formula	symmetry	system	functional	remark	result	measured
Li2SbNbO6(11-20) surface	R-3	7.8 Å slab	GGA-PBE	-	CBM depth below vacuum 5.0 eV	-
stishovite (SiO2)	P42/mnm	(100) surface, 19.0 Å film	SevenNet-l3i5 (machine-learned potential)	-	γ_surf 1.0 J/m2	SiO2 (amorphous): mean surface energy 0.259 J/m² (296 K, surface in air, HF solution calorimetry)
NbWCN	Pmm2	-	GGA-PBE	-	unit-cell parameter a 2.863 Å; lattice parameter b 2.945 Å; lattice parameter c 5.118 Å	-
SnCuO2	P4mm	isolated sheet, thickness of 2 layers	r2SCAN+D3(BJ)	doubtful	D(E) averaged from about 0.2 eV below to about 0.2 eV above E_F 0.235 states/eV per atom	-
Pt2PBr	R3m	-	PET-OMAD-S (machine-learned potential)	doubtful: it includes the strain energy of another functional's geometry	ΔE_f -0.2 eV atom⁻¹	-
CuAlSSe	Cc	-	GGA-PBE	-	electron effective mass 0.16 mₑ	-
Al2AsBi	P3m1	neutral missing Al atom (next to 1 As and 3 Bi), 36-atom simulation cell, with respect to the elemental phases	PBE+D3(BJ)	doubtful: it includes the strain energy of another functional's geometry	formation energy 1.0 eV	-
Bi2Sb2STe5	Cm	neutral missing Te atom (site 1 of 5), 30-atom simulation cell, with respect to the elemental phases	rVV10	-	formation energy 1.4 eV	-
Co3Al8	C2/m	-	GGA-PBE	-	D(E) averaged from about 0.4 eV below to about 0.4 eV above E_F 0.416 states/eV per atom	-
WSeTe	P63mc	vanadium replacing W, biaxial ε_∥ = -1.5% on (0001), doping level 1/8	PBE+D3(BJ)	doubtful	net spin magnetic moment per cell 0.253 μB; largest local magnetic moment (spin contribution) 0.102 μB	-
dibarium nitride(11-20) surface	R-3m	8.1 Å slab	PET-OMAD-S (machine-learned potential)	-	γ_surf 0.1 J/m2	-
γ-tellurium dioxide(0 1 0) surface	-	5.1 Å slab	SevenNet-0+D3(BJ) (machine-learned potential)	-	γ_surf 0.6 J/m2	-